Computed values

| Crystal | Symmetry | System | Theory | Remark | Result |
|---|---|---|---|---|---|
| Mo(110)/w-Al0.67Sc0.33N(0001)/Mo(110) capacitor in short circuit | - | 8 cation planes thick, ordered alloy with zigzag chains of the rarer cation, bcc Mo strained to fit the film, abrupt single-domain model, with 2/3 N added for each outermost cation at its top interface, at the bottom electrode | r2SCAN+rVV10 | this method missed its lab check; an electrode reconstructed; includes any change in the interface's bonding | change in electron barrier height on polarisation reversal (pointing away from the electrode minus towards it) -0.30 eV; ΔφBn on switching P from pointing toward the electrode to pointing away from it, scaled to the thick-film limit -0.30 eV; effective interfacial screening length -0.012 Å |
| substitutional N on the O site in amorphous In-Ga-O (In:Ga = 1:2) | - | in place of an O atom that was bonded to Ga at 1.84 and 1.88 Å and In at 2.17 Å, Fermi level at the bottom of the conduction band, with 1/2 N2 and 1/2 O2 as references | HSE06 (relaxed in HSE06) | a learned potential made the glass; not checked against measurements, and a related check on crystals missed; one site in one model | E^f (q = 0) 4.73 eV; E^f (q = -1) 3.79 eV |
| a (001) superlattice of perovskite SrTiO3 and CaTiO3 | - | 1 and 1 cation planes in turn, stress-free, space group Pmc21, pseudocubic axes a ≤ b, single domain at 0 K and fixed strain | r2SCAN+rVV10 with PBEsol's Born charges and ε∞ | this method missed its lab check; the cell is polar, so this may be a frozen ferroelectric's response; omits the quantum motion that keeps real SrTiO3 non-polar | secant permittivity along the layer normal between ±1 MV/cm 187; out-of-plane ΔP at E = 1 MV/cm 16.47 μC/cm²; energy stored per unit volume at 1 MV/cm along the layer normal 6.24 J/cm³ |
| hexagonal Bi5MgLa3 | P63/mcm | r2SCAN-relaxed structure | LAK | without dispersion, so weakly bound layers or chains may lie too far apart | Fermi velocity averaged over the Fermi surface 4.47 ×10⁵ m/s |